DFT results

Mo (space group Im-3m) by DFT-LDA -> DOS near E_F (about ±0.2 eV) 0.622 states/eV per atom, average v_F 8.175 10⁵ m/s, Hill-averaged shear modulus G_H 131.2 GPa, isotropic Young's modulus in the Voigt–Reuss–Hill (VRH) scheme 342.7 GPa, C11 516.6 GPa, C12 183.4 GPa [experiment: shear modulus 121 GPa (bcc), Young's modulus 330 GPa (bcc, 293 K), C11 460 GPa (bcc), C12 176 GPa (bcc, single crystal, 298 K)]
HfWTi3C5 (space group R3m, No. 160), +3% uniaxial strain along [0001], other dimensions held by GGA-PBE -> DOS near E_F (about ±0.2 eV) 0.213 states/eV per atom
NbInS2 (space group P-6m2, No. 187) by GGA-PBEsol -> DOS near E_F (about ±0.2 eV) 0.311 states/eV per atom
PtSTe (space group P3m1, No. 156), at 0.5 GPa by r2SCAN+D3(BJ) -> DOS near E_F (about ±0.2 eV) 0.222 states/eV per atom, average v_F 4.606 10⁵ m/s